{"formula": "Al2SbAs", "sg": "No. 115", "case": "Sb-site S (S_Sb), alloy with an ordered atomic arrangement", "xc": "HSE06", "shortest S–Al bond length, q = +1 [Å]": 2.49, "magnitude of the S displacement from its lattice site for defect charge +1 [Å]": 0.01}